PET-OMAD-S (machine-learned potential) predicts that K4Pb2S2TeSe [Pm, #6] has a K_0 of 12 GPa.
DFT (PBEsol) predicts that Ti5Te [Cmmm, #65] has a K_0 of 119 GPa.